{"compound": "AgGa2PSe2", "space_group": "I-4m2", "method": "PBEsol", "strong optical absorption onset E_onset at 10 μm⁻¹ [eV]": 1.980, "power reflection coefficient at 589 nm [%]": 31.06, "refractive index n (λ = 589 nm)": 3.419, "absorption index k at 589 nm": 0.557, "refractive index n (λ = 193 nm)": 1.920, "absorption index k at 193 nm": 2.403}
{"compound": "CdAs2", "space_group": "I4122", "system": "+2% biaxial strain in the (110) plane, other dimensions held", "method": "r2SCAN+D3(BJ)", "strong optical absorption onset E_onset at 10 μm⁻¹ [eV]": 1.742, "power reflection coefficient at 589 nm [%]": 43.75, "refractive index n (λ = 589 nm)": 4.644, "absorption index k at 589 nm": 1.082, "refractive index n (λ = 193 nm)": 1.233, "absorption index k at 193 nm": 2.189}